{"formula": "CF-type CaAl2O4", "case": "+3% biaxial strain in the (001) plane, other dimensions held", "xc": "GGA-PBEsol", "E_strained − E_unstrained [meV atom⁻¹]": 22.49, "average of the two in-plane principal stresses (tension taken as positive) [GPa]": 11.95}
{"formula": "S", "sg": "Pnnm", "case": "+0.8% biaxial strain in the (010) plane", "xc": "rev-vdW-DF2", "E_strained − E_unstrained [meV atom⁻¹]": 0.106, "average of the two in-plane principal stresses (tension taken as positive) [GPa]": 0.163}
{"formula": "Co5PtCu", "sg": "I4mm, No. 107", "case": "+2.25% shear strain between [110] and [001]", "xc": "EAM (force field)", "E_strained − E_unstrained [meV atom⁻¹]": 1.780, "τ_shear [GPa]": 2.165}
{"formula": "Zn3V2O8", "sg": "R-3m, No. 166", "case": "+2% biaxial strain in the (0001) plane", "xc": "GGA-PBEsol", "E_strained − E_unstrained [meV atom⁻¹]": 4.789, "average of the two in-plane principal stresses (tension taken as positive) [GPa]": 3.862}